Relaxed structures from a DFT study of an O vacancy near the interface of nitrided SiO2 on Si(110)

They can include metastable forms and reference structures, such as a clean host or a free molecule. Learned potentials proposed many of the starting structures, and made any amorphous part.

A periodic cell (H4N8O67Si155, charge +1, net moment 1 μB), relaxed in r2SCAN:
234
Lattice="10.8886 0 0 0 11.5491 0 -0.726 -0.4287 31.4864" pbc="T T T"
Si 1.328 7.77 0.521
Si 2.541 5.642 0.674
Si 7.751 1.763 0.856
Si 7.96 5.508 0.924
Si 6.667 7.485 0.916
Si 2.816 9.528 0.862
Si 6.541 11.33 0.911
Si 7.959 9.441 1.02
Si 1.245 11.341 0.964
Si 2.345 1.884 1.059
Si 1.08 3.861 1.076
Si 6.505 3.691 1.154
Si 10.78 7.611 2.59
Si 9.315 1.776 2.691
Si 3.825 5.71 2.732
Si 9.346 5.714 2.806
Si 5.296 7.536 2.841
Si 3.782 1.772 2.937
Si 10.601 3.747 2.919
Si 3.954 9.476 2.885
Si 9.353 9.491 2.895
Si 5.215 11.425 2.858
Si 10.726 11.41 2.868
Si 5.1 3.733 2.973
Si 1.127 7.59 4.641
Si 7.971 1.806 4.67
Si 2.483 5.67 4.685
Si 7.97 5.68 4.739
Si 2.506 9.489 4.741
Si 6.614 11.441 4.749
Si 1.137 3.73 4.782
Si 6.601 3.746 4.773
Si 6.603 7.58 4.782
Si 7.967 9.497 4.795
Si 1.141 11.421 4.814
Si 2.481 1.792 4.862
Si 9.305 1.817 6.636
Si 3.854 5.663 6.633
Si 10.671 7.585 6.614
Si 3.882 1.813 6.738
Si 5.241 3.742 6.696
Si 10.672 3.736 6.696
Si 9.311 5.664 6.676
Si 5.222 7.581 6.681
Si 3.864 9.512 6.67
Si 9.302 9.507 6.725
Si 5.241 11.428 6.682
Si 10.658 11.426 6.715
Si 1.138 -0.107 8.628
Si 6.583 -0.113 8.624
Si 7.946 1.81 8.579
Si 1.147 3.739 8.605
Si 6.585 3.747 8.615
Si 2.507 5.661 8.582
Si 7.952 5.665 8.608
Si 1.139 7.591 8.559
Si 6.574 7.585 8.612
Si 2.503 9.512 8.592
Si 7.942 9.502 8.645
Si 2.513 1.807 8.653
Si -0.222 -0.115 10.55
Si 9.306 1.818 10.512
Si -0.213 3.736 10.518
Si 5.219 3.739 10.531
Si 3.848 5.669 10.533
Si 9.31 5.669 10.538
Si -0.211 7.588 10.511
Si 5.214 7.587 10.53
Si 3.851 9.519 10.523
Si 5.227 -0.118 10.565
Si 3.862 1.813 10.582
Si 9.303 9.513 10.57
Si 7.942 1.809 12.439
Si 1.137 3.737 12.439
Si 6.582 3.742 12.437
Si 6.574 7.597 12.449
Si 2.499 9.52 12.45
Si 1.124 -0.107 12.481
Si 6.587 -0.107 12.501
Si 2.503 1.798 12.513
Si 2.498 5.665 12.48
Si 7.94 5.671 12.464
Si 1.133 7.597 12.451
Si 7.95 9.506 12.509
Si -0.278 3.735 14.307
Si 5.197 3.723 14.333
Si 3.893 9.551 14.348
Si -0.248 -0.113 14.4
Si 9.262 1.806 14.385
Si 3.874 5.668 14.412
Si 9.283 5.679 14.406
Si -0.218 7.589 14.393
Si 5.228 7.602 14.374
Si 5.275 -0.114 14.474
Si 3.858 1.79 14.455
Si 9.297 9.514 14.455
Si 6.526 3.727 16.234
Si 1.104 3.755 16.164
Si 1.273 7.62 16.217
Si 2.542 9.581 16.245
Si 1.065 -0.12 16.346
Si 2.405 1.819 16.334
Si 7.903 1.815 16.323
Si 2.509 5.632 16.342
Si 7.876 5.655 16.316
Si 6.603 7.624 16.278
Si 6.595 -0.154 16.477
Si 8.03 9.499 16.461
Si -0.214 3.76 18.057
Si 5.186 3.777 18.145
Si 9.407 5.716 18.078
Si -0.008 7.511 18.126
Si 5.168 7.543 18.107
Si 9.281 1.865 18.216
Si 3.784 9.424 18.229
Si -0.262 -0.055 18.332
Si 5.086 -0.072 18.347
Si 3.736 1.819 18.259
Si 3.787 5.668 18.335
Si 9.473 9.391 18.401
O 0.912 3.963 19.255
O 6.388 3.977 19.291
H 8.44 1.921 19.444
O 2.673 9.011 19.389
O 6.048 7.574 19.491
O 0.708 0.276 19.618
O 9.082 5.945 19.704
N 0.692 7.079 19.719
O 8.657 9.044 19.789
O 5.641 0.419 19.87
N 3.172 1.419 19.914
Si 1.848 8.117 20.484
Si 1.673 1.056 20.649
Si 10.319 6.341 20.723
Si 4.637 1.306 20.845
Si 3.52 5.718 20.768
Si 1.068 3.93 20.874
Si 6.051 4.045 20.887
O 4.987 2.864 21.109
Si 5.994 7.161 21.054
O 2.562 4.485 21.219
N 5.245 5.575 21.229
O 0.947 2.373 21.291
Si 8.596 8.465 21.31
O 1.091 9.234 21.385
N 2.912 7.186 21.508
N -0.185 4.89 21.577
O 7.496 7.305 21.552
O 7.374 3.579 21.705
O 9.903 7.578 21.692
O 2 0.104 21.898
O 5.219 8.313 21.895
O 8.332 9.761 22.208
O 4.684 0.673 22.32
O 8.262 0.912 22.322
Si 1.716 10.204 22.515
Si 3.844 8.1 22.712
Si 7.838 2.433 22.791
O 3.093 9.502 22.997
Si 10.043 4.509 23.147
Si 8.066 11.039 23.141
O 9.219 3.101 23.347
O 9.014 5.663 23.62
Si 5.532 0.775 23.701
O 6.506 2.121 23.728
O 0.698 10.39 23.72
O 6.554 11.059 23.738
O 0.515 4.484 24.037
O 4.217 7.496 24.173
O 9.082 10.885 24.376
O 6.752 6.821 24.476
O 4.431 0.694 24.895
Si 8.168 6.151 24.922
Si -0.318 10.618 24.927
Si 5.328 6.955 25.238
Si 0.936 5.186 25.425
O 0.794 6.821 25.392
O 4.83 5.503 25.689
O 9.043 7.294 25.657
O 0.075 0.399 25.764
O 2.397 4.633 25.846
H 7.889 5.016 25.809
O -0.215 9.301 25.87
Si -0.372 7.712 26.147
Si 4.139 -0.067 26.299
O 4.952 10.11 26.271
O -0.241 4.744 26.451
Si 3.836 4.677 26.622
O 5.541 7.736 26.655
O 2.609 11.076 26.711
O 4.646 3.282 26.835
Si -0.433 0.797 27.247
O 8.97 0.148 27.382
Si 5.61 9.168 27.395
O 4.742 0.801 27.513
O -0.453 2.377 27.493
O 7.129 9.676 27.626
O -0.27 7.429 27.74
Si -0.196 3.93 27.831
Si 4.85 2.289 28.099
O 3.58 5.316 28.096
Si 1.892 10.734 28.142
O 0.61 0.144 28.312
Si 8.195 10.65 28.34
O 1.481 9.188 28.393
O 1.255 4.172 28.481
O 9.587 4.536 28.846
O 4.793 9.199 28.83
O 6.207 2.289 28.983
Si 0.696 7.871 28.953
O 9.328 9.708 29.006
O 3.636 2.689 29.073
Si 2.318 5.216 29.118
O 1.774 6.718 29.254
O 2.961 11.042 29.338
O 7.439 -0.019 29.469
O 8.613 2.373 29.794
Si 7.263 1.515 29.967
Si 3.998 9.985 30.024
Si 9.123 3.841 30.227
H 2.72 0.965 30.519
N -0.114 8.015 30.486
Si 9.66 9.328 30.535
Si 3.432 3.095 30.622
N 2.642 4.639 30.705
O 8.055 4.787 30.993
O 3.12 9.044 31.029
O 4.985 10.854 30.962
N 2.636 1.719 31.196
O -0.502 3.55 31.169
H 5.061 7.093 31.199
O 8.272 8.921 31.236
O -0.579 10.649 31.235
O 4.878 3.351 31.277

A periodic cell (H4N8O67Si155, charge +2), relaxed in r2SCAN:
234
Lattice="10.8886 0 0 0 11.5491 0 -0.726 -0.4287 31.4864" pbc="T T T"
Si 1.327 7.771 0.509
Si 2.545 5.641 0.666
Si 7.755 1.762 0.851
Si 7.957 5.509 0.913
Si 6.66 7.487 0.909
Si 2.817 9.528 0.856
Si 6.54 11.334 0.904
Si 7.956 9.44 1.012
Si 1.238 11.34 0.96
Si 2.339 1.883 1.051
Si 6.504 3.69 1.148
Si 1.074 3.867 1.068
Si 10.781 7.61 2.581
Si 9.31 1.777 2.687
Si 3.825 5.71 2.726
Si 9.344 5.717 2.796
Si 5.295 7.535 2.835
Si 3.777 1.776 2.931
Si 10.601 3.745 2.915
Si 3.95 9.478 2.883
Si 9.349 9.492 2.89
Si 5.213 11.424 2.853
Si 10.725 11.407 2.866
Si 5.101 3.73 2.971
Si 1.124 7.591 4.633
Si 7.971 1.802 4.67
Si 2.484 5.665 4.679
Si 7.971 5.676 4.73
Si 2.504 9.485 4.738
Si 6.608 11.443 4.746
Si 1.133 3.731 4.778
Si 6.599 3.746 4.77
Si 6.601 7.582 4.777
Si 7.966 9.494 4.79
Si 1.138 11.422 4.812
Si 2.481 1.788 4.859
Si 9.303 1.816 6.635
Si 3.851 5.664 6.628
Si 10.672 7.58 6.608
Si 3.879 1.814 6.736
Si 5.241 3.738 6.694
Si 10.671 3.731 6.693
Si 9.307 5.665 6.67
Si 5.223 7.576 6.678
Si 3.861 9.512 6.667
Si 9.3 9.508 6.721
Si 5.24 11.424 6.681
Si 10.659 11.422 6.715
Si 1.137 -0.107 8.628
Si 6.581 -0.113 8.623
Si 7.947 1.805 8.58
Si 1.144 3.739 8.603
Si 6.582 3.746 8.613
Si 2.507 5.656 8.581
Si 7.952 5.66 8.606
Si 1.135 7.591 8.556
Si 6.572 7.585 8.609
Si 2.504 9.506 8.591
Si 7.944 9.496 8.642
Si 2.513 1.803 8.653
Si 9.304 1.818 10.513
Si -0.212 3.732 10.518
Si 5.22 3.734 10.532
Si 3.847 5.67 10.531
Si 9.307 5.669 10.537
Si -0.21 7.583 10.51
Si 5.216 7.582 10.531
Si 3.849 9.518 10.524
Si -0.221 -0.12 10.551
Si 5.228 -0.123 10.565
Si 3.86 1.813 10.582
Si 9.301 9.514 10.57
Si 7.943 1.805 12.443
Si 1.136 3.737 12.438
Si 6.579 3.743 12.439
Si 6.574 7.597 12.45
Si 1.123 -0.106 12.483
Si 6.586 -0.107 12.503
Si 2.504 1.795 12.515
Si 2.499 5.661 12.481
Si 7.942 5.666 12.466
Si 1.132 7.597 12.451
Si 2.501 9.516 12.451
Si 7.951 9.502 12.511
Si -0.274 3.731 14.31
Si 5.198 3.719 14.338
Si 3.894 9.552 14.35
Si -0.246 -0.117 14.403
Si 9.262 1.806 14.389
Si 3.872 5.67 14.415
Si 9.282 5.68 14.411
Si -0.215 7.585 14.397
Si 5.231 7.598 14.376
Si 5.276 -0.117 14.476
Si 3.856 1.791 14.458
Si 9.296 9.515 14.458
Si 6.524 3.728 16.238
Si 1.104 3.756 16.168
Si 1.274 7.621 16.22
Si 2.545 9.578 16.247
Si 2.407 1.813 16.341
Si 7.908 1.812 16.329
Si 2.513 5.627 16.349
Si 7.877 5.651 16.32
Si 6.602 7.627 16.281
Si 1.063 -0.121 16.35
Si 6.593 -0.15 16.48
Si 8.032 9.496 16.465
Si -0.211 3.756 18.064
Si 9.406 5.717 18.084
Si -0.002 7.506 18.133
Si 5.171 7.537 18.112
Si 9.279 1.865 18.225
Si 5.192 3.778 18.152
Si 3.783 9.425 18.235
Si -0.259 -0.059 18.339
Si 3.733 1.825 18.268
Si 3.781 5.669 18.345
Si 5.09 -0.074 18.354
Si 9.47 9.389 18.407
O 0.914 3.969 19.258
O 6.391 3.987 19.294
O 2.675 9.004 19.39
H 8.437 1.914 19.452
O 6.047 7.574 19.494
O 0.714 0.273 19.616
O 9.083 5.94 19.706
N 0.692 7.079 19.723
O 8.658 9.035 19.79
O 5.645 0.426 19.867
N 3.175 1.415 19.914
Si 1.849 8.116 20.493
Si 1.675 1.053 20.654
Si 10.318 6.338 20.731
Si 3.522 5.717 20.784
Si 4.641 1.309 20.85
Si 1.068 3.93 20.881
Si 6.055 4.048 20.895
O 4.984 2.869 21.101
Si 5.994 7.164 21.061
O 2.563 4.481 21.222
N 5.246 5.577 21.234
O 0.947 2.37 21.287
Si 8.597 8.465 21.318
O 1.092 9.237 21.385
N 2.912 7.185 21.515
N -0.185 4.887 21.58
O 7.497 7.304 21.554
O 7.376 3.574 21.707
O 9.905 7.578 21.695
O 2.007 0.101 21.898
O 5.216 8.317 21.895
O 8.335 9.765 22.207
O 4.688 0.675 22.321
O 8.266 0.91 22.329
Si 1.715 10.205 22.521
Si 3.845 8.103 22.721
Si 7.841 2.431 22.798
O 3.091 9.501 23.004
Si 8.067 11.038 23.148
Si 10.045 4.508 23.154
O 9.221 3.1 23.351
O 9.015 5.663 23.621
Si 5.534 0.775 23.706
O 6.507 2.121 23.732
O 0.69 10.397 23.715
O 6.553 11.057 23.738
O 0.521 4.484 24.034
O 4.222 7.496 24.177
O 9.078 10.878 24.385
O 6.758 6.826 24.477
O 4.429 0.695 24.894
Si 8.174 6.156 24.925
Si -0.319 10.62 24.931
Si 5.335 6.955 25.242
Si 0.943 5.189 25.421
O 0.803 6.823 25.387
O 4.838 5.501 25.688
O 9.053 7.301 25.651
O 0.072 0.404 25.764
O 2.402 4.633 25.845
H 7.896 5.024 25.817
O -0.201 9.304 25.873
Si -0.362 7.714 26.143
Si 4.136 -0.067 26.298
O 4.942 10.105 26.267
O -0.237 4.749 26.446
Si 3.841 4.676 26.619
O 5.545 7.735 26.66
O 2.606 11.083 26.712
O 4.649 3.28 26.832
Si -0.434 0.803 27.247
O 8.967 0.157 27.384
Si 5.607 9.17 27.392
O 4.747 0.797 27.512
O -0.452 2.384 27.495
O 7.124 9.686 27.623
O -0.259 7.426 27.736
Si -0.196 3.937 27.825
Si 4.85 2.286 28.094
O 3.584 5.317 28.094
Si 1.889 10.741 28.141
O 0.605 0.148 28.314
Si 8.193 10.654 28.336
O 1.483 9.194 28.399
O 1.252 4.182 28.483
O 9.584 4.544 28.839
O 4.792 9.204 28.829
Si 0.702 7.873 28.949
O 6.205 2.29 28.985
O 9.324 9.706 28.999
O 3.634 2.686 29.068
Si 2.322 5.222 29.113
O 1.783 6.725 29.264
O 2.957 11.05 29.34
O 7.444 -0.019 29.475
O 8.614 2.378 29.796
Si 7.266 1.517 29.959
Si 3.997 9.992 30.018
Si 9.118 3.85 30.217
H 2.7 0.97 30.506
N -0.116 8.014 30.483
Si 9.656 9.325 30.526
Si 3.429 3.093 30.614
N 2.646 4.64 30.702
O 8.047 4.795 30.983
O 3.125 9.052 31.031
O 4.985 10.861 30.959
N 2.625 1.721 31.189
O -0.511 3.567 31.169
H 5.051 7.09 31.195
O 8.271 8.916 31.233
O -0.585 10.644 31.234
O 4.873 3.341 31.278

A periodic cell (H4N8O67Si155), relaxed in r2SCAN:
234
Lattice="10.8886 0 0 0 11.5491 0 -0.726 -0.4287 31.4864" pbc="T T T"
Si 1.324 7.774 0.525
Si 2.535 5.647 0.678
Si 7.745 1.767 0.857
Si 7.959 5.511 0.928
Si 6.666 7.488 0.918
Si 2.811 9.532 0.864
Si 6.538 11.331 0.913
Si 7.957 9.446 1.022
Si 1.244 11.346 0.966
Si 2.346 1.888 1.062
Si 1.078 3.862 1.077
Si 6.5 3.696 1.152
Si 10.775 7.613 2.596
Si 9.313 1.776 2.692
Si 3.821 5.711 2.734
Si 9.343 5.713 2.81
Si 5.293 7.538 2.842
Si 3.782 1.772 2.938
Si 10.598 3.75 2.92
Si 3.952 9.475 2.884
Si 9.351 9.492 2.895
Si 5.212 11.427 2.858
Si 10.724 11.413 2.867
Si 5.096 3.736 2.97
Si 1.126 7.588 4.646
Si 7.966 1.806 4.669
Si 2.478 5.671 4.688
Si 7.965 5.681 4.744
Si 2.502 9.49 4.741
Si 6.613 11.437 4.748
Si 1.136 3.726 4.784
Si 6.598 3.744 4.773
Si 6.6 7.577 4.785
Si 7.963 9.496 4.797
Si 1.14 11.419 4.814
Si 2.478 1.792 4.862
Si 9.303 1.812 6.636
Si 3.853 5.657 6.635
Si 10.666 7.586 6.617
Si 3.881 1.808 6.737
Si 5.238 3.741 6.695
Si 10.668 3.736 6.696
Si 9.31 5.659 6.678
Si 5.217 7.58 6.683
Si 3.862 9.507 6.67
Si 9.299 9.502 6.725
Si 5.238 11.427 6.681
Si 10.653 11.426 6.713
Si 1.137 -0.113 8.625
Si 7.941 1.81 8.577
Si 1.147 3.732 8.606
Si 6.583 3.74 8.614
Si 2.502 5.661 8.582
Si 7.947 5.664 8.609
Si 1.138 7.584 8.56
Si 6.572 7.579 8.612
Si 2.497 9.512 8.591
Si 7.936 9.502 8.644
Si 6.582 11.43 8.623
Si 2.509 1.807 8.65
Si -0.228 -0.114 10.544
Si 9.305 1.811 10.508
Si -0.218 3.735 10.515
Si 5.214 3.74 10.527
Si 3.847 5.663 10.531
Si 9.309 5.664 10.535
Si -0.217 7.589 10.508
Si 5.207 7.588 10.527
Si 3.849 9.514 10.52
Si 5.221 -0.117 10.56
Si 3.86 1.808 10.578
Si 9.302 9.507 10.567
Si 7.937 1.81 12.432
Si 1.136 3.732 12.436
Si 6.581 3.737 12.431
Si 1.131 7.593 12.447
Si 6.571 7.593 12.444
Si 2.494 9.522 12.445
Si 1.122 -0.111 12.475
Si 6.586 -0.112 12.495
Si 2.499 1.8 12.507
Si 2.491 5.667 12.475
Si 7.934 5.674 12.458
Si 7.944 9.508 12.504
Si -0.285 3.74 14.299
Si 5.193 3.727 14.323
Si 3.889 9.548 14.342
Si -0.254 -0.109 14.392
Si 3.858 1.788 14.447
Si 9.26 1.803 14.377
Si 3.872 5.664 14.405
Si 9.281 5.678 14.397
Si -0.225 7.594 14.385
Si 5.22 7.606 14.365
Si 9.295 9.512 14.448
Si 5.269 -0.111 14.466
Si 6.523 3.728 16.224
Si 1.1 3.756 16.156
Si 1.268 7.62 16.21
Si 2.534 9.585 16.239
Si 1.065 -0.118 16.337
Si 2.398 1.828 16.322
Si 7.894 1.819 16.312
Si 2.501 5.639 16.329
Si 7.869 5.661 16.306
Si 6.599 7.624 16.268
Si 6.592 -0.155 16.469
Si 8.023 9.505 16.453
Si -0.224 3.769 18.044
Si 5.177 3.782 18.131
Si 9.401 5.719 18.069
Si -0.021 7.52 18.115
Si 5.162 7.553 18.096
Si 3.736 1.819 18.242
Si 9.277 1.87 18.202
Si 3.783 9.428 18.22
Si 5.077 -0.065 18.334
Si -0.27 -0.047 18.32
Si 3.788 5.672 18.321
Si 9.47 9.398 18.391
O 0.905 3.959 19.248
O 6.381 3.973 19.283
H 8.437 1.933 19.431
O 2.667 9.021 19.385
O 6.053 7.572 19.479
O 0.699 0.282 19.612
O 9.072 5.954 19.698
N 0.686 7.081 19.711
O 8.652 9.061 19.787
O 5.632 0.42 19.866
N 3.165 1.431 19.907
Si 1.84 8.122 20.471
Si 1.667 1.064 20.637
Si 3.513 5.725 20.746
Si 10.313 6.347 20.71
Si 4.628 1.312 20.833
Si 1.064 3.934 20.863
Si 6.042 4.051 20.875
Si 5.989 7.166 21.04
O 4.984 2.867 21.112
O 2.555 4.493 21.21
N 5.239 5.581 21.221
O 0.943 2.378 21.292
Si 8.592 8.471 21.301
O 1.081 9.235 21.379
N 2.903 7.19 21.499
N -0.189 4.895 21.57
O 7.487 7.317 21.553
O 7.367 3.588 21.7
O 9.896 7.58 21.686
O 1.994 0.108 21.888
O 5.21 8.319 21.88
O 8.337 9.763 22.212
O 4.674 0.679 22.313
O 8.257 0.917 22.315
Si 1.709 10.209 22.502
Si 3.835 8.104 22.696
Si 7.831 2.44 22.779
O 3.083 9.504 22.992
Si 10.039 4.513 23.134
Si 8.062 11.045 23.133
O 9.213 3.106 23.339
O 9.009 5.666 23.615
Si 5.526 0.78 23.688
O 6.502 2.125 23.721
O 0.689 10.399 23.707
O 6.549 11.064 23.728
O 0.505 4.487 24.035
O 4.214 7.505 24.162
O 9.074 10.9 24.375
O 6.747 6.824 24.473
O 4.428 0.698 24.888
Si 8.164 6.154 24.914
Si -0.324 10.624 24.917
Si 5.32 6.963 25.228
Si 0.927 5.189 25.421
O 0.788 6.824 25.391
O 4.818 5.514 25.684
O 9.038 7.296 25.651
O 0.073 0.402 25.759
O 2.389 4.636 25.844
H 7.885 5.02 25.804
O -0.221 9.305 25.857
Si -0.379 7.718 26.143
Si 4.136 -0.06 26.293
O 4.956 10.12 26.269
O -0.248 4.748 26.451
Si 3.829 4.684 26.619
O 5.535 7.745 26.647
O 2.608 11.075 26.705
O 4.644 3.292 26.833
Si -0.434 0.799 27.243
O 8.968 0.15 27.378
Si 5.607 9.174 27.393
O 4.732 0.812 27.506
O -0.456 2.38 27.488
O 7.129 9.677 27.625
O -0.28 7.44 27.736
Si -0.2 3.933 27.83
Si 4.844 2.298 28.098
O 3.574 5.323 28.093
Si 1.891 10.736 28.138
O 0.61 0.149 28.305
Si 8.193 10.655 28.34
O 1.476 9.192 28.386
O 1.253 4.173 28.476
O 9.585 4.538 28.847
O 4.789 9.202 28.825
O 6.201 2.292 28.979
Si 0.688 7.877 28.952
O 9.327 9.715 29.005
O 3.629 2.699 29.07
Si 2.312 5.219 29.118
O 1.764 6.721 29.241
O 2.96 11.044 29.331
O 7.433 -0.012 29.461
O 8.606 2.378 29.786
Si 7.256 1.52 29.97
Si 3.994 9.985 30.024
Si 9.122 3.841 30.23
H 2.726 0.97 30.522
N -0.118 8.021 30.484
Si 9.658 9.335 30.536
Si 3.429 3.103 30.623
N 2.636 4.645 30.703
O 8.057 4.789 30.994
O 3.112 9.045 31.022
O 4.983 10.854 30.958
N 2.636 1.726 31.195
O -0.5 3.542 31.163
H 5.063 7.098 31.198
O 8.268 8.929 31.232
O -0.578 10.657 31.23
O 4.878 3.363 31.269

A periodic cell (H4N8O67Si155), relaxed in HSE06:
234
Lattice="10.8886 0 0 0 11.5491 0 -0.726 -0.4287 31.4864" pbc="T T T"
Si 1.333 7.775 0.545
Si 2.539 5.647 0.696
Si 7.74 1.76 0.872
Si 7.968 5.508 0.943
Si 6.682 7.487 0.943
Si 2.821 9.531 0.886
Si 6.543 11.318 0.935
Si 1.258 11.346 0.995
Si 2.356 1.891 1.073
Si 1.082 3.863 1.093
Si 7.972 9.442 1.055
Si 6.506 3.694 1.174
Si 10.787 7.613 2.61
Si 9.317 1.775 2.702
Si 3.83 5.712 2.748
Si 9.353 5.713 2.823
Si 3.793 1.774 2.948
Si 10.604 3.748 2.935
Si 5.303 7.537 2.86
Si 3.964 9.472 2.903
Si 9.367 9.491 2.921
Si 5.219 11.426 2.877
Si 10.732 11.416 2.888
Si 5.106 3.739 2.993
Si 7.975 1.808 4.678
Si 2.487 5.671 4.698
Si 1.135 7.587 4.658
Si 1.145 3.726 4.794
Si 6.611 3.746 4.788
Si 7.976 5.683 4.754
Si 6.611 7.577 4.799
Si 2.509 9.49 4.753
Si 7.972 9.497 4.812
Si 1.151 11.421 4.829
Si 6.624 11.438 4.761
Si 2.489 1.794 4.87
Si 9.313 1.814 6.641
Si 3.863 5.658 6.641
Si 10.675 7.588 6.624
Si 3.893 1.811 6.742
Si 5.248 3.744 6.704
Si 10.677 3.737 6.702
Si 9.321 5.661 6.685
Si 5.225 7.582 6.691
Si 3.872 9.509 6.676
Si 9.31 9.503 6.735
Si 5.247 11.429 6.688
Si 10.662 11.428 6.722
Si 1.147 -0.111 8.629
Si 6.591 -0.117 8.626
Si 7.949 1.813 8.578
Si 1.157 3.734 8.608
Si 6.594 3.743 8.619
Si 2.51 5.663 8.584
Si 7.956 5.666 8.611
Si 1.148 7.587 8.562
Si 6.582 7.581 8.616
Si 2.506 9.515 8.593
Si 7.945 9.504 8.649
Si 2.518 1.809 8.651
Si -0.219 -0.112 10.543
Si 9.315 1.814 10.505
Si -0.209 3.738 10.514
Si 5.221 3.743 10.526
Si 3.855 5.666 10.53
Si 9.32 5.666 10.534
Si -0.208 7.591 10.506
Si 5.215 7.59 10.526
Si 3.859 9.516 10.518
Si 5.229 -0.115 10.559
Si 3.87 1.81 10.576
Si 9.312 9.51 10.566
Si 7.944 1.813 12.423
Si 1.145 3.734 12.431
Si 6.591 3.739 12.425
Si 1.139 7.595 12.442
Si 6.581 7.595 12.438
Si 2.501 9.524 12.438
Si 1.131 -0.108 12.469
Si 6.595 -0.11 12.489
Si 2.507 1.802 12.501
Si 2.498 5.67 12.47
Si 7.942 5.675 12.452
Si 7.951 9.51 12.497
Si -0.278 3.74 14.291
Si 5.202 3.729 14.313
Si 3.898 9.55 14.329
Si -0.248 -0.107 14.381
Si 3.869 1.79 14.437
Si 9.267 1.804 14.363
Si 3.882 5.666 14.394
Si 9.289 5.678 14.388
Si -0.22 7.595 14.375
Si 5.228 7.608 14.354
Si 9.303 9.514 14.437
Si 5.277 -0.11 14.456
Si 1.113 3.756 16.142
Si 6.53 3.729 16.213
Si 1.276 7.621 16.194
Si 2.537 9.587 16.218
Si 1.073 -0.116 16.321
Si 2.409 1.827 16.305
Si 7.898 1.818 16.291
Si 2.509 5.64 16.313
Si 7.877 5.662 16.292
Si 6.608 7.625 16.254
Si 8.029 9.508 16.435
Si 6.598 -0.155 16.456
Si -0.218 3.77 18.024
Si 9.419 5.724 18.047
Si 5.179 3.775 18.116
Si -0.008 7.525 18.102
Si 5.161 7.552 18.072
Si 3.74 1.812 18.23
Si 9.285 1.871 18.172
Si 3.784 9.425 18.195
Si 5.077 -0.07 18.319
Si -0.261 -0.041 18.299
Si 3.796 5.668 18.301
Si 9.48 9.402 18.366
O 0.889 3.966 19.241
O 6.379 3.963 19.266
H 8.45 1.931 19.402
O 2.674 9.016 19.362
O 6.032 7.583 19.462
O 0.692 0.297 19.596
O 9.095 5.948 19.675
N 0.697 7.086 19.695
O 8.658 9.067 19.755
O 5.624 0.409 19.852
N 3.166 1.418 19.888
Si 1.854 8.123 20.453
Si 1.667 1.066 20.622
Si 3.518 5.727 20.722
Si 10.323 6.353 20.692
Si 4.626 1.305 20.817
Si 1.064 3.942 20.852
Si 6.036 4.042 20.854
Si 5.989 7.162 21.016
O 4.975 2.862 21.082
O 2.554 4.505 21.187
N 5.241 5.577 21.191
O 0.957 2.386 21.276
Si 8.59 8.476 21.265
O 1.1 9.232 21.366
N 2.921 7.194 21.476
O 7.492 7.318 21.51
N -0.18 4.908 21.568
O 7.353 3.576 21.684
O 9.894 7.59 21.655
O 1.987 0.109 21.872
O 5.226 8.306 21.875
O 8.327 9.77 22.171
O 4.685 0.686 22.303
O 8.264 0.922 22.301
Si 1.723 10.207 22.487
Si 3.847 8.102 22.679
Si 7.831 2.441 22.765
O 3.102 9.506 22.962
Si 10.037 4.524 23.127
Si 8.071 11.044 23.105
O 9.207 3.119 23.316
O 9.006 5.671 23.614
Si 5.537 0.777 23.677
O 6.511 2.12 23.713
O 0.721 10.386 23.707
O 6.564 11.067 23.708
O 0.493 4.488 24.041
O 4.221 7.517 24.151
O 9.097 10.884 24.331
O 6.744 6.816 24.491
O 4.447 0.686 24.883
Si 8.159 6.138 24.92
Si -0.314 10.603 24.898
Si 5.313 6.975 25.23
Si 0.919 5.165 25.435
O 0.781 6.798 25.422
O 4.786 5.539 25.691
O 9.034 7.265 25.676
O 0.072 0.374 25.755
H 7.881 4.99 25.79
O -0.229 9.278 25.828
O 2.382 4.614 25.851
Si -0.385 7.702 26.154
Si 4.156 -0.051 26.299
O 5.013 10.156 26.309
O -0.245 4.708 26.465
Si 3.816 4.698 26.631
O 5.525 7.762 26.644
O 2.638 11.046 26.708
O 4.663 3.331 26.858
Si -0.422 0.768 27.242
O 8.985 0.115 27.386
Si 5.623 9.172 27.418
O 4.708 0.855 27.501
O -0.449 2.346 27.502
O 7.149 9.644 27.672
Si -0.198 3.898 27.845
O -0.289 7.459 27.751
Si 4.849 2.325 28.112
O 3.545 5.338 28.098
Si 1.917 10.714 28.139
O 0.635 0.124 28.292
O 1.494 9.175 28.398
Si 8.205 10.643 28.364
O 1.249 4.149 28.497
O 4.798 9.189 28.844
O 9.585 4.508 28.855
O 6.203 2.291 28.995
Si 0.683 7.876 28.968
O 9.337 9.721 29.047
O 3.642 2.726 29.089
Si 2.297 5.207 29.133
O 1.73 6.698 29.262
O 2.978 11.028 29.337
O 7.44 -0.004 29.462
O 8.601 2.377 29.826
Si 7.254 1.518 29.986
Si 4.003 9.972 30.042
Si 9.122 3.84 30.25
H 2.717 0.976 30.522
N -0.107 8.024 30.51
Si 3.429 3.108 30.643
Si 9.671 9.336 30.573
N 2.634 4.647 30.721
O 8.062 4.796 31.008
O 3.114 9.046 31.043
O 4.995 10.827 30.98
N 2.632 1.728 31.198
O -0.504 3.552 31.188
H 5.086 7.108 31.221
O 4.87 3.36 31.305
O 8.286 8.929 31.272
O -0.563 10.654 31.265
